Computed values

At the PBEsol+DMFT level, Zr3Ti3GaBi2 (P-62m) shows a largest local d moment surviving at long times in the paramagnet of 0.113 μB, a maximum short-time (τ = 0) d-shell moment of 1.648 μB and a quasi-particle mass in units of the bare band mass of 1.091.